First-principles data

Calculations on ordered Hf0.25Zr0.75S1.5Se0.5 (space group P3m1) with TM (remark: doubtful: the gap is so narrow that the bands may be inverted) yield an average electron effective mass of 0.79 mₑ.
Calculations on ZrCo6Si4 (space group P-6m2) with GFN1-xTB (tight binding) yield an atomic volume of 12.5 Å³/atom.